Computed values

Ba3Ge2O4Te3 in R3m was studied in DFT-r2SCAN, where its crystallographic density Dx equals 5.24 g/cc, its decomposition energy (negative if stable) equals -19 meV atom⁻¹ and its E_coh per atom equals 4.69 eV per atom. When it is measured, the density is 5.366 g/cm³ (trigonal, calculated from lattice parameters, X-ray).
TaW3C4 in P-6m2 was studied in DFT-r2SCAN, where its crystallographic density Dx equals 15.19 g/cc, its decomposition energy (negative if stable) equals 118 meV atom⁻¹, its E_coh per atom equals 7.98 eV per atom and its density of states at the Fermi level equals 0.33 per eV per atom.